Relaxed structures from a DFT study of SiH3N(CH3)2 adsorbed on Si-terminated C54-TiSi2(111) precovered with 13.2 F per nm²

They can include metastable forms and reference structures, such as a clean host or a free molecule. Learned potentials proposed many of the starting structures, and made any amorphous part.

A slab (F18Si48Ti24), relaxed in rev-vdW-DF2 with the first 30 atoms held:
90
Lattice="11.8869 0 0 -3.2621 11.4608 0 0 0 22.5" pbc="T T F"
Si 0.07 2.651 6
Si 6.014 2.651 6
Si 2.945 6.471 6
Si 8.889 6.471 6
Si -0.123 10.292 6
Si 5.82 10.292 6
Si 3.042 1.896 6.934
Si 8.986 1.896 6.934
Si -0.026 5.716 6.934
Si 5.917 5.716 6.934
Si 2.849 9.536 6.934
Si 8.792 9.536 6.934
Ti 5.072 0.384 7.256
Ti 11.016 0.384 7.256
Ti 2.004 4.204 7.256
Ti 7.947 4.204 7.256
Ti -1.065 8.024 7.256
Ti 4.879 8.024 7.256
Ti -0.968 3.448 8.19
Ti 4.975 3.448 8.19
Ti 1.907 7.269 8.19
Ti 7.85 7.269 8.19
Ti -1.162 11.089 8.19
Ti 4.782 11.089 8.19
Si 1.062 1.936 8.512
Si 7.005 1.936 8.512
Si 3.937 5.757 8.512
Si 9.88 5.757 8.512
Si 0.868 9.577 8.512
Si 6.812 9.577 8.512
Si 3.997 1.198 9.42
Si 9.961 1.18 9.445
Si 6.866 5.026 9.398
Si -2.101 8.83 9.412
Si 3.818 8.817 9.429
Si 0.957 4.994 9.46
Si 2.919 3.438 9.684
Si 8.85 3.446 9.692
Si -0.137 7.234 9.683
Si 5.762 7.256 9.695
Si 2.719 11.077 9.68
Si 8.632 11.076 9.697
Si 5.925 2.716 10.618
Si 8.821 6.518 10.588
Si -0.167 10.347 10.613
Si -0.061 2.632 10.746
Si 2.829 6.452 10.756
Si 5.697 10.284 10.781
Ti 7.751 8.784 10.891
Ti 2 1.139 11.028
Ti 7.908 1.154 10.968
Ti -1.107 4.981 11.02
Ti 4.919 5.009 11.016
Ti 1.799 8.789 10.992
Ti 4.934 0.384 11.874
Ti 1.894 4.144 11.902
Ti 7.793 4.216 11.885
Ti -1.177 8.024 11.863
Ti 10.864 0.331 11.984
Ti 4.748 7.918 11.985
Si 3.99 2.718 12.082
Si 6.957 6.585 12.089
Si -2.204 10.267 12.068
Si 3.695 10.304 12.214
Si 9.786 2.625 12.251
Si 0.801 6.413 12.313
Si 6.622 1.858 13.176
Si 9.474 5.791 13.212
Si 0.515 9.504 13.234
F 1.902 1.216 13.515
F 4.918 5.072 13.52
F 8.802 10.579 13.526
F 0.797 3.397 13.649
F 6.875 3.494 13.628
F 3.627 7.091 13.627
F 9.613 7.461 13.584
F 0.652 11.18 13.588
Si 0.343 1.766 13.721
Si 3.293 5.391 13.694
F 9.75 2.798 13.909
F 6.32 11.191 13.925
F 0.793 6.55 13.967
F 5.71 8.716 14.02
Si 5.02 10.209 14.134
F 7.14 1.274 14.601
F 1.195 9.07 14.628
F 9.848 5.318 14.696
F 0.127 1.583 15.29
F 3.082 5.208 15.265
F 4.618 10.307 15.657

A slab (F18Si48Ti24), relaxed in rev-vdW-DF2 with the first 30 atoms held:
90
Lattice="11.8869 0 0 -3.2621 11.4608 0 0 0 22.5" pbc="T T F"
Si 0.07 2.651 6
Si 6.014 2.651 6
Si 2.945 6.471 6
Si 8.889 6.471 6
Si -0.123 10.292 6
Si 5.82 10.292 6
Si 3.042 1.896 6.934
Si 8.986 1.896 6.934
Si -0.026 5.716 6.934
Si 5.917 5.716 6.934
Si 2.849 9.536 6.934
Si 8.792 9.536 6.934
Ti 5.072 0.384 7.256
Ti 11.016 0.384 7.256
Ti 2.004 4.204 7.256
Ti 7.947 4.204 7.256
Ti -1.065 8.024 7.256
Ti 4.879 8.024 7.256
Ti -0.968 3.448 8.19
Ti 4.975 3.448 8.19
Ti 1.907 7.269 8.19
Ti 7.85 7.269 8.19
Ti -1.162 11.089 8.19
Ti 4.782 11.089 8.19
Si 1.062 1.936 8.512
Si 7.005 1.936 8.512
Si 3.937 5.757 8.512
Si 9.88 5.757 8.512
Si 0.868 9.577 8.512
Si 6.812 9.577 8.512
Si 4.021 1.201 9.423
Si 9.946 1.198 9.425
Si 0.931 5.01 9.418
Si 6.911 5.012 9.42
Si -2.147 8.843 9.442
Si 3.822 8.813 9.436
Si 8.868 3.449 9.712
Si 2.888 3.45 9.728
Si -0.172 7.288 9.671
Si 5.796 7.25 9.701
Si 2.726 11.074 9.685
Si 8.661 11.066 9.696
Si 5.952 2.695 10.631
Si -0.162 10.347 10.596
Si 5.589 10.286 10.647
Si 0.03 2.679 10.696
Si 2.879 6.494 10.694
Si 8.835 6.522 10.736
Ti 2.018 1.153 10.946
Ti 4.859 4.945 10.933
Ti 7.927 1.17 11.001
Ti -1.084 4.956 11.013
Ti 1.804 8.808 11.014
Ti 7.751 8.873 11.118
Ti 10.953 0.308 11.908
Ti 4.927 0.395 11.864
Ti 4.729 8.014 11.923
Ti -1.123 8.058 11.905
Ti 1.833 4.11 12.012
Ti 7.806 4.154 11.964
Si 0.862 6.469 12.024
Si 6.73 6.552 11.982
Si 9.873 2.623 12.056
Si 3.98 2.693 12.185
Si -1.938 10.386 12.157
Si 3.698 10.351 12.293
F 7.354 10.025 12.804
Si 0.561 9.568 13.223
Si 6.516 1.777 13.254
Si 4.693 5.596 13.281
Si 10.181 5.522 13.416
F 1.534 5.712 13.448
F 0.75 3.153 13.644
F 3.254 3.25 13.646
F 6.754 3.416 13.662
F 3.831 6.999 13.657
F -1.842 7.197 13.741
F 0.667 11.199 13.679
F 8.597 5.149 13.835
Si 0.042 1.652 13.966
F 5.602 8.69 14.184
Si 4.78 10.09 14.372
F 1.033 8.942 14.629
F 1.269 0.944 14.735
F 6.937 1.241 14.722
F -0.955 5.083 14.754
F 5.139 5.224 14.766
F 5.9 11.146 14.783
F 10.923 2.056 15.148
F 3.829 9.855 15.617

A slab (F18Si48Ti24), relaxed in rev-vdW-DF2 with the first 30 atoms held:
90
Lattice="11.8869 0 0 -3.2621 11.4608 0 0 0 22.5" pbc="T T F"
Si 0.07 2.651 6
Si 6.014 2.651 6
Si 2.945 6.471 6
Si 8.889 6.471 6
Si -0.123 10.292 6
Si 5.82 10.292 6
Si 3.042 1.896 6.934
Si 8.986 1.896 6.934
Si -0.026 5.716 6.934
Si 5.917 5.716 6.934
Si 2.849 9.536 6.934
Si 8.792 9.536 6.934
Ti 5.072 0.384 7.256
Ti 11.016 0.384 7.256
Ti 2.004 4.204 7.256
Ti 7.947 4.204 7.256
Ti -1.065 8.024 7.256
Ti 4.879 8.024 7.256
Ti -0.968 3.448 8.19
Ti 4.975 3.448 8.19
Ti 1.907 7.269 8.19
Ti 7.85 7.269 8.19
Ti -1.162 11.089 8.19
Ti 4.782 11.089 8.19
Si 1.062 1.936 8.512
Si 7.005 1.936 8.512
Si 3.937 5.757 8.512
Si 9.88 5.757 8.512
Si 0.868 9.577 8.512
Si 6.812 9.577 8.512
Si 9.974 1.204 9.428
Si 0.92 4.993 9.425
Si 6.88 5.018 9.418
Si 3.829 8.837 9.409
Si 4.01 1.167 9.465
Si -2.099 8.828 9.462
Si 2.894 3.44 9.694
Si 8.853 3.457 9.699
Si -0.155 7.238 9.674
Si 5.788 7.248 9.684
Si 2.719 11.065 9.696
Si 8.67 11.07 9.694
Si 2.881 6.519 10.648
Si 5.709 10.328 10.604
Si 5.918 2.688 10.65
Si 8.807 6.489 10.692
Si -0.256 10.281 10.742
Si -0.059 2.63 10.751
Ti 7.932 1.158 10.949
Ti 1.819 8.79 10.934
Ti 4.846 4.968 10.951
Ti 7.696 8.798 10.967
Ti 2.024 1.128 11.106
Ti -1.063 4.961 11.052
Ti 10.834 0.347 11.883
Ti 1.88 4.196 11.895
Ti 7.751 4.217 11.892
Ti -1.119 7.986 11.917
Ti 4.766 8.008 11.889
Ti 4.978 0.28 11.952
Si 0.94 6.544 12.082
Si 6.785 6.512 12.074
Si 3.83 10.323 12.118
Si 9.736 2.64 12.288
Si 4.071 2.721 12.265
Si -2.322 10.192 12.276
Si 6.809 1.747 13.198
Si 6.443 9.475 13.216
F 2.064 1.157 13.372
F -1.083 5.102 13.526
Si 3.042 5.707 13.537
F 0.951 3.285 13.582
F 6.808 3.406 13.632
Si 9.197 5.548 13.625
F 9.618 7.202 13.601
F 0.829 10.843 13.628
F 6.555 11.124 13.641
Si 0.467 1.624 13.667
F 3.935 7.131 13.653
F 4.099 2.942 13.909
Si 0.281 9.202 13.854
F -2.435 10.441 13.921
F 9.853 2.708 13.953
F 1.77 8.629 14.196
F 7.268 1.186 14.632
F 6.931 8.885 14.628
F 2.948 5.42 15.103
F 0.334 1.502 15.246
F 8.848 5.382 15.172
F -0.361 9.312 15.31

A slab (F18Si48Ti24), relaxed in rev-vdW-DF2 with the first 30 atoms held:
90
Lattice="11.8869 0 0 -3.2621 11.4608 0 0 0 22.5" pbc="T T F"
Si 0.07 2.651 6
Si 6.014 2.651 6
Si 2.945 6.471 6
Si 8.889 6.471 6
Si -0.123 10.292 6
Si 5.82 10.292 6
Si 3.042 1.896 6.934
Si 8.986 1.896 6.934
Si -0.026 5.716 6.934
Si 5.917 5.716 6.934
Si 2.849 9.536 6.934
Si 8.792 9.536 6.934
Ti 5.072 0.384 7.256
Ti 11.016 0.384 7.256
Ti 2.004 4.204 7.256
Ti 7.947 4.204 7.256
Ti -1.065 8.024 7.256
Ti 4.879 8.024 7.256
Ti -0.968 3.448 8.19
Ti 4.975 3.448 8.19
Ti 1.907 7.269 8.19
Ti 7.85 7.269 8.19
Ti -1.162 11.089 8.19
Ti 4.782 11.089 8.19
Si 1.062 1.936 8.512
Si 7.005 1.936 8.512
Si 3.937 5.757 8.512
Si 9.88 5.757 8.512
Si 0.868 9.577 8.512
Si 6.812 9.577 8.512
Si 3.997 1.184 9.441
Si 9.963 1.184 9.425
Si 0.964 5.018 9.433
Si 6.879 4.979 9.42
Si -2.11 8.827 9.434
Si 3.825 8.839 9.423
Si 5.747 7.255 9.634
Si 2.898 3.414 9.676
Si 8.882 3.453 9.726
Si -0.145 7.25 9.699
Si 2.733 11.081 9.666
Si 8.635 11.081 9.726
Si 5.914 2.674 10.629
Si -0.224 10.326 10.62
Si 0.012 2.656 10.686
Si 2.823 6.507 10.652
Si 8.876 6.473 10.725
Si 5.714 10.301 10.775
Ti 7.743 8.742 10.91
Ti 7.947 1.192 10.969
Ti -1.021 4.974 11.041
Ti 4.829 4.969 10.951
Ti 1.797 8.824 10.995
Ti 2.013 1.143 11.092
Ti 4.935 0.346 11.844
Si 6.728 6.49 11.835
Ti 1.926 4.195 11.882
Ti -1.144 8.024 11.897
Ti 4.737 7.964 11.906
Ti 10.839 0.38 11.978
Ti 7.763 4.109 11.959
Si 9.919 2.716 12.102
Si -2.273 10.213 12.111
Si 3.711 10.358 12.223
Si 4.021 2.675 12.256
Si 0.933 6.467 12.327
Si 6.599 1.766 13.174
Si 3.642 5.659 13.241
Si 0.519 9.542 13.262
Si 10.123 5.49 13.414
F 1.797 1.204 13.474
F 3.586 7.365 13.548
F 8.76 10.693 13.539
F 6.615 3.435 13.604
F 0.964 3.48 13.643
F 0.58 11.225 13.564
Si 0.302 1.924 13.65
F 8.496 5.172 13.757
F -1.864 7.149 13.771
F 3.815 2.88 13.888
F 5.835 8.755 13.942
F 6.317 11.255 13.933
F 0.913 6.645 13.977
Si 5.069 10.202 14.112
F 7.234 1.285 14.593
F 4.338 5.34 14.652
F 1.204 9.166 14.668
F -1.144 4.915 14.772
F -0.004 1.754 15.205
F 4.656 10.236 15.635

A slab (C2F18H9NSi49Ti24), relaxed in rev-vdW-DF2 with the first 30 atoms held:
103
Lattice="11.8869 0 0 -3.2621 11.4608 0 0 0 27.5" pbc="T T F"
Si 0.07 2.651 6
Si 6.014 2.651 6
Si 2.945 6.471 6
Si 8.889 6.471 6
Si -0.123 10.292 6
Si 5.82 10.292 6
Si 3.042 1.896 6.934
Si 8.986 1.896 6.934
Si -0.026 5.716 6.934
Si 5.917 5.716 6.934
Si 2.849 9.536 6.934
Si 8.792 9.536 6.934
Ti 5.072 0.384 7.256
Ti 11.016 0.384 7.256
Ti 2.004 4.204 7.256
Ti 7.947 4.204 7.256
Ti -1.065 8.024 7.256
Ti 4.879 8.024 7.256
Ti -0.968 3.448 8.19
Ti 4.975 3.448 8.19
Ti 1.907 7.269 8.19
Ti 7.85 7.269 8.19
Ti -1.162 11.089 8.19
Ti 4.782 11.089 8.19
Si 1.062 1.936 8.512
Si 7.005 1.936 8.512
Si 3.937 5.757 8.512
Si 9.88 5.757 8.512
Si 0.868 9.577 8.512
Si 6.812 9.577 8.512
Si 4.025 1.168 9.429
Si 9.935 1.196 9.45
Si 0.939 5.029 9.434
Si 6.891 5.033 9.418
Si -2.126 8.837 9.408
Si 3.838 8.833 9.418
Si 2.871 3.443 9.631
Si 8.846 3.446 9.668
Si -0.178 7.27 9.722
Si 5.782 7.273 9.707
Si 2.74 11.077 9.723
Si 8.635 11.1 9.677
Si 0.028 2.668 10.742
Si 6.005 2.683 10.733
Si 2.882 6.477 10.695
Si 8.869 6.532 10.688
Si -0.154 10.305 10.699
Si 5.754 10.301 10.732
Ti 4.879 4.968 10.943
Ti 1.802 8.744 10.91
Ti 1.976 1.105 10.975
Ti -1.075 4.951 10.964
Ti 7.76 8.81 10.994
Ti 7.933 1.132 11.093
Si 3.857 2.695 11.8
Ti 10.893 0.345 11.942
Ti 4.941 0.36 11.947
Ti 1.916 4.228 11.884
Ti 7.888 4.269 11.876
Si 9.838 2.704 11.952
Si 6.856 6.54 12.025
Ti 4.694 7.942 11.979
Ti -1.191 7.971 12.001
Si -2.164 10.316 12.013
Si 3.719 10.349 12.057
Si 0.855 6.471 12.152
Si 1.784 9.349 13.262
Si 1.445 1.625 13.367
Si 7.107 9.231 13.384
F -1.487 9.586 13.444
Si 7.191 1.78 13.451
F 0.185 7.159 13.604
F 1.195 3.262 13.735
F 7.003 3.453 13.682
F 3.871 6.918 13.66
F 9.588 7.117 13.678
F 0.947 10.742 13.742
F 6.738 10.877 13.702
F 5.566 1.426 13.808
Si 9.081 5.527 13.817
F -0.097 1.167 13.882
Si 3.166 5.379 13.867
F 5.581 8.704 13.881
F 10.452 4.875 14.409
F 4.482 4.63 14.469
F 2.299 1.215 14.669
F 2.22 8.88 14.74
F 7.896 8.942 14.753
H 9.694 1.049 15.13
H 4.527 10.391 15.121
H 9.386 2.813 15.193
F 8.2 5.617 15.176
F 2.324 5.656 15.21
N 7.635 1.589 15.377
C 9.1 1.836 15.605
H 5.785 2.53 15.954
H 7.219 3.6 16.008
Si 3.931 11.38 16.038
H 2.454 11.348 16.106
C 6.851 2.587 16.203
H 9.302 1.842 16.686
H 6.997 2.35 17.268
H 4.559 11.365 17.386

A slab (C2F18H9NSi49Ti24), relaxed in rev-vdW-DF2 with the first 30 atoms held:
103
Lattice="11.8869 0 0 -3.2621 11.4608 0 0 0 27.5" pbc="T T F"
Si 0.07 2.651 6
Si 6.014 2.651 6
Si 2.945 6.471 6
Si 8.889 6.471 6
Si -0.123 10.292 6
Si 5.82 10.292 6
Si 3.042 1.896 6.934
Si 8.986 1.896 6.934
Si -0.026 5.716 6.934
Si 5.917 5.716 6.934
Si 2.849 9.536 6.934
Si 8.792 9.536 6.934
Ti 5.072 0.384 7.256
Ti 11.016 0.384 7.256
Ti 2.004 4.204 7.256
Ti 7.947 4.204 7.256
Ti -1.065 8.024 7.256
Ti 4.879 8.024 7.256
Ti -0.968 3.448 8.19
Ti 4.975 3.448 8.19
Ti 1.907 7.269 8.19
Ti 7.85 7.269 8.19
Ti -1.162 11.089 8.19
Ti 4.782 11.089 8.19
Si 1.062 1.936 8.512
Si 7.005 1.936 8.512
Si 3.937 5.757 8.512
Si 9.88 5.757 8.512
Si 0.868 9.577 8.512
Si 6.812 9.577 8.512
Si 4.005 1.143 9.426
Si 9.927 1.208 9.415
Si 0.906 5.041 9.397
Si 6.9 5.041 9.423
Si 3.84 8.828 9.433
Si -2.148 8.864 9.39
Si 2.815 3.503 9.61
Si 8.837 3.46 9.645
Si -0.215 7.302 9.646
Si 5.809 7.266 9.734
Si 2.748 11.079 9.736
Si 8.612 11.118 9.663
Si 0.036 2.69 10.709
Si 6.083 2.697 10.748
Si 2.905 6.492 10.712
Si 8.842 6.513 10.662
Si -0.153 10.319 10.709
Si 5.772 10.295 10.757
Ti -1.077 4.96 10.93
Ti 4.868 4.954 10.942
Ti 1.777 8.739 10.924
Ti 1.975 1.114 11.017
Ti 7.769 8.784 10.995
Ti 7.988 1.133 11.085
Si 3.881 2.672 11.627
Ti 1.858 4.186 11.942
Ti 7.938 4.275 11.887
Ti -1.222 7.975 11.93
Ti 4.94 0.358 11.961
Ti 10.886 0.37 11.952
Si 9.892 2.73 11.988
Si 0.848 6.514 11.97
Ti 4.767 8.008 11.964
Si -2.184 10.338 11.968
Si 6.894 6.536 12.147
Si 3.694 10.351 12.072
Si 4.76 5.486 13.3
Si 1.773 9.31 13.269
F 10.623 1.992 13.389
F 1.498 5.767 13.41
Si 7.231 9.199 13.4
F -1.508 9.575 13.395
Si 7.297 1.713 13.482
Si 1.855 1.547 13.562
F -1.93 7.036 13.694
F 5.645 1.443 13.754
F 1.433 3.203 13.765
F 7.208 3.394 13.75
Si 9.314 5.46 13.789
F 4.021 6.917 13.787
F 0.963 10.7 13.787
F 7.105 10.874 13.796
F 5.635 8.883 13.851
F -1.215 4.752 14.349
F 3.153 1.599 14.537
F 0.795 0.866 14.582
F 2.141 8.745 14.734
F 5.119 4.932 14.768
F 7.952 8.727 14.756
F 8.477 5.577 15.171
H 4.524 10.286 15.231
H 9.673 0.926 15.366
N 7.603 1.483 15.458
H 9.375 2.686 15.469
C 9.046 1.7 15.82
H 5.727 2.432 15.919
H 2.354 11.25 15.985
H 7.161 3.496 16.06
Si 3.829 11.281 16.07
C 6.775 2.485 16.232
H 9.149 1.663 16.914
H 6.855 2.248 17.304
H 4.309 11.262 17.479

A slab (C2F18H9NSi49Ti24), relaxed in rev-vdW-DF2 with the first 30 atoms held:
103
Lattice="11.8869 0 0 -3.2621 11.4608 0 0 0 27.5" pbc="T T F"
Si 0.07 2.651 6
Si 6.014 2.651 6
Si 2.945 6.471 6
Si 8.889 6.471 6
Si -0.123 10.292 6
Si 5.82 10.292 6
Si 3.042 1.896 6.934
Si 8.986 1.896 6.934
Si -0.026 5.716 6.934
Si 5.917 5.716 6.934
Si 2.849 9.536 6.934
Si 8.792 9.536 6.934
Ti 5.072 0.384 7.256
Ti 11.016 0.384 7.256
Ti 2.004 4.204 7.256
Ti 7.947 4.204 7.256
Ti -1.065 8.024 7.256
Ti 4.879 8.024 7.256
Ti -0.968 3.448 8.19
Ti 4.975 3.448 8.19
Ti 1.907 7.269 8.19
Ti 7.85 7.269 8.19
Ti -1.162 11.089 8.19
Ti 4.782 11.089 8.19
Si 1.062 1.936 8.512
Si 7.005 1.936 8.512
Si 3.937 5.757 8.512
Si 9.88 5.757 8.512
Si 0.868 9.577 8.512
Si 6.812 9.577 8.512
Si 3.965 1.196 9.41
Si 9.955 1.187 9.416
Si 0.954 5.024 9.429
Si 6.918 5.008 9.429
Si -2.115 8.833 9.422
Si 3.814 8.847 9.423
Si 2.89 3.474 9.644
Si 8.885 3.456 9.71
Si -0.159 7.253 9.684
Si 5.74 7.263 9.665
Si 2.696 11.126 9.688
Si 8.628 11.075 9.707
Si -0.049 2.661 10.555
Si 5.995 2.689 10.687
Si 8.854 6.464 10.745
Si -0.207 10.334 10.658
Si 2.853 6.499 10.773
Si 5.727 10.318 10.763
Ti 7.751 8.761 10.894
Ti 1.944 1.171 11.023
Ti 7.96 1.196 11.023
Ti 4.9 4.984 10.965
Ti 1.809 8.83 10.983
Ti -1.002 4.946 11.09
Si 3.913 2.722 11.821
Ti 4.847 0.358 11.919
Ti 1.839 4.114 11.893
Ti 4.712 7.985 11.936
Ti -1.156 8.067 11.854
Ti 10.89 0.328 11.996
Ti 7.859 4.116 11.954
Si 9.988 2.661 12.148
Si 6.816 6.505 12.056
Si -2.253 10.263 12.099
Si 0.861 6.558 12.194
Si 3.731 10.41 12.159
Si 0.366 2.409 13.142
Si 7.124 1.723 13.345
Si 4.279 5.333 13.361
Si 10.201 5.52 13.443
F 8.818 10.752 13.563
F 0.408 11.088 13.559
F 6.826 3.349 13.678
F 2.735 4.749 13.749
F 7.073 6.744 13.665
F 3.933 6.966 13.692
F -1.972 7.16 13.716
Si 0.157 9.394 13.728
F 5.588 1.219 13.829
F 1.103 6.595 13.831
F 8.701 4.914 13.865
F 5.701 8.739 13.923
F 6.407 11.12 13.853
Si 5.038 10.226 14.069
F 1.695 9.116 14.198
F 7.883 1.388 14.741
F 4.976 4.938 14.751
F -0.967 5.173 14.846
H 2.471 1.106 14.958
F -0.607 9.41 15.152
H 1.071 0.058 15.332
N 0.651 2.165 15.263
H 2.374 3.388 15.468
H 0.836 4.298 15.478
C 1.556 1.009 15.559
H 9.97 2.897 15.576
F 4.687 10.299 15.615
C 1.335 3.385 15.809
H 10.562 0.514 15.913
Si 10.942 1.926 16.122
H 1.839 1.031 16.624
H 1.331 3.339 16.91
H 11.232 2.187 17.56

A slab (C2F18H9NSi49Ti24), relaxed in rev-vdW-DF2 with the first 30 atoms held:
103
Lattice="11.8869 0 0 -3.2621 11.4608 0 0 0 27.5" pbc="T T F"
Si 0.07 2.651 6
Si 6.014 2.651 6
Si 2.945 6.471 6
Si 8.889 6.471 6
Si -0.123 10.292 6
Si 5.82 10.292 6
Si 3.042 1.896 6.934
Si 8.986 1.896 6.934
Si -0.026 5.716 6.934
Si 5.917 5.716 6.934
Si 2.849 9.536 6.934
Si 8.792 9.536 6.934
Ti 5.072 0.384 7.256
Ti 11.016 0.384 7.256
Ti 2.004 4.204 7.256
Ti 7.947 4.204 7.256
Ti -1.065 8.024 7.256
Ti 4.879 8.024 7.256
Ti -0.968 3.448 8.19
Ti 4.975 3.448 8.19
Ti 1.907 7.269 8.19
Ti 7.85 7.269 8.19
Ti -1.162 11.089 8.19
Ti 4.782 11.089 8.19
Si 1.062 1.936 8.512
Si 7.005 1.936 8.512
Si 3.937 5.757 8.512
Si 9.88 5.757 8.512
Si 0.868 9.577 8.512
Si 6.812 9.577 8.512
Si 3.99 1.184 9.445
Si 9.975 1.203 9.446
Si 0.94 5.017 9.414
Si 6.891 5.015 9.412
Si -2.139 8.833 9.425
Si 3.822 8.848 9.457
Si 2.865 3.455 9.71
Si 8.855 3.455 9.729
Si -0.158 7.273 9.66
Si 5.764 7.26 9.656
Si 2.734 11.104 9.691
Si 8.668 11.078 9.715
Si -0.288 10.27 10.43
Si 0.014 2.657 10.726
Si 5.933 2.699 10.744
Si 8.855 6.502 10.696
Si 2.874 6.551 10.692
Si 5.721 10.322 10.765
Ti 4.845 4.974 10.92
Ti 7.95 1.206 11.018
Ti -1.052 4.971 11.003
Ti 7.764 8.798 10.955
Ti 2.006 1.061 11.103
Ti 1.768 8.871 11.069
Ti 4.958 0.379 11.873
Ti 10.915 0.396 11.883
Si 6.759 6.56 11.898
Ti -1.165 8.017 11.877
Ti 4.785 8.035 11.908
Ti 1.78 4.179 11.985
Ti 7.765 4.221 11.957
Si 0.88 6.566 12.041
Si 3.861 2.724 12.097
Si 9.909 2.695 12.258
Si 3.799 10.398 12.262
Si -2.524 10.113 12.647
Si -0.074 10.268 12.719
Si 4.761 5.598 13.272
Si 7.168 1.678 13.363
Si 10.199 5.555 13.417
F 1.573 5.729 13.435
F 3.704 3.09 13.722
F 0.9 3.203 13.666
F 6.934 3.309 13.733
F 3.973 7.053 13.685
F -1.813 7.25 13.716
F 5.587 1.19 13.774
F 8.592 5.275 13.808
Si 0.445 1.556 13.867
F 9.801 2.969 13.905
F 5.949 8.72 13.925
F 6.605 11.139 13.877
Si 5.275 10.206 14.105
F 1.938 1.049 14.273
F -2.796 9.986 14.275
F 5.282 5.256 14.742
F 7.852 1.22 14.751
F -0.919 5.222 14.78
H 1.997 8.445 14.757
H -0.418 9.262 15.069
F -0.264 1.582 15.299
F 4.921 10.209 15.652
C 1.972 8.207 15.847
H 1.63 7.161 15.936
C -0.293 8.985 16.147
H 5.217 0.175 16.238
H -0.651 7.945 16.242
H 2.997 8.275 16.236
N 1.083 9.098 16.564
H -0.947 9.648 16.73
Si 1.678 10.581 17.268
H 2.943 10.26 17.981
H 0.62 11.077 18.189

A slab (C2F18H9NSi49Ti24), relaxed in rev-vdW-DF2 with the first 30 atoms held:
103
Lattice="11.8869 0 0 -3.2621 11.4608 0 0 0 27.5" pbc="T T F"
Si 0.07 2.651 6
Si 6.014 2.651 6
Si 2.945 6.471 6
Si 8.889 6.471 6
Si -0.123 10.292 6
Si 5.82 10.292 6
Si 3.042 1.896 6.934
Si 8.986 1.896 6.934
Si -0.026 5.716 6.934
Si 5.917 5.716 6.934
Si 2.848 9.536 6.934
Si 8.792 9.536 6.934
Ti 5.072 0.384 7.256
Ti 11.016 0.384 7.256
Ti 2.004 4.204 7.256
Ti 7.947 4.204 7.256
Ti -1.065 8.024 7.256
Ti 4.878 8.024 7.256
Ti -0.968 3.448 8.19
Ti 4.975 3.448 8.19
Ti 1.907 7.269 8.19
Ti 7.85 7.269 8.19
Ti -1.162 11.089 8.19
Ti 4.782 11.089 8.19
Si 1.062 1.936 8.512
Si 7.005 1.936 8.512
Si 3.937 5.757 8.512
Si 9.88 5.757 8.512
Si 0.868 9.577 8.512
Si 6.812 9.577 8.512
Si 3.998 1.183 9.443
Si 9.963 1.184 9.426
Si 0.965 5.018 9.432
Si 6.879 4.98 9.42
Si -2.11 8.827 9.435
Si 3.827 8.839 9.425
Si 5.75 7.252 9.636
Si 2.901 3.414 9.675
Si 8.88 3.453 9.723
Si -0.144 7.25 9.697
Si 2.734 11.08 9.668
Si 8.635 11.079 9.726
Si 5.91 2.673 10.63
Si 2.822 6.507 10.649
Si -0.223 10.326 10.621
Si 0.013 2.656 10.685
Si 8.874 6.471 10.726
Si 5.715 10.3 10.778
Ti 4.831 4.97 10.949
Ti 7.744 8.744 10.912
Ti 7.947 1.192 10.969
Ti -1.022 4.974 11.041
Ti 1.797 8.824 11
Ti 2.015 1.143 11.093
Ti 4.936 0.348 11.846
Si 6.73 6.495 11.845
Ti 1.925 4.194 11.874
Ti -1.145 8.022 11.894
Ti 4.737 7.963 11.904
Ti 10.844 0.383 11.979
Ti 7.761 4.111 11.957
Si 9.915 2.716 12.098
Si -2.27 10.213 12.118
Si 3.713 10.359 12.23
Si 4.02 2.676 12.27
Si 0.935 6.467 12.323
Si 6.6 1.769 13.171
Si 3.654 5.657 13.218
Si 0.508 9.543 13.259
Si 10.122 5.485 13.408
F 1.809 1.199 13.504
F 3.583 7.364 13.541
Si 0.308 1.909 13.645
F 6.614 3.44 13.603
F 0.963 3.472 13.633
F 8.771 10.682 13.554
F 0.587 11.222 13.571
F 8.498 5.169 13.765
F -1.857 7.143 13.78
F 3.83 2.875 13.909
F 6.331 11.266 13.919
F 0.925 6.641 13.981
F 5.837 8.767 13.975
Si 5.08 10.219 14.116
F 7.232 1.297 14.596
F 4.345 5.346 14.643
F 1.137 9.158 14.696
F -1.144 4.917 14.776
F 0.001 1.774 15.209
F 4.694 10.294 15.649
H 1.514 4.795 15.665
H 3.576 7.813 16.238
H 0.068 6.916 16.322
C 1.804 4.78 16.732
H 2.811 4.349 16.812
H 1.09 4.115 17.25
N 1.767 6.109 17.311
C 0.45 6.719 17.341
Si 3.204 7.076 17.486
H -0.268 6.046 17.842
H 4.317 6.158 17.853
H 0.48 7.67 17.89
H 2.931 8.078 18.555
